Computed values

formula & space group & case & method & remark & Griffith fracture toughness K_Ic (min. over crack front orientations) [MPa m^0.5] & mode I critical stress intensity factor from the Griffith criterion, maximized over crack-front directions [MPa m^0.5] \\
\hline
Y & P63/mmc & cleavage on the (10-11) plane & r2SCAN meta-GGA & this method missed its lab check; a lower, probably false magnetic state was set aside; leaves out plastic flow and lattice trapping & 0.37 & 0.377 \\
TiAl & P4/mmm & cleavage on the (100) plane, L10 structure & r2SCAN meta-GGA & this method missed its lab check; r2SCAN probably overstates the clean faces' magnetism; leaves out plastic flow and lattice trapping & 0.76 & 0.82 \\